Simulation summary

## WHfSi (Pnma, no. 62)
r2SCAN meta-GGA results
volume per atom: 16.4 Å3/atom

## Sn2Be2SbP3 (C2, no. 5)
r2SCAN meta-GGA results
volume per atom: 21.8 Å3/atom

## AuSc2 (Pnma, no. 62), (012)-oriented surface
DFT (PBEsol) results
surface formation energy: 1.56 J/m2

## Cd3Zn12CoSe16 (I-43m), (211) surface
r2SCAN meta-GGA results
surface formation energy: 0.64 J/m2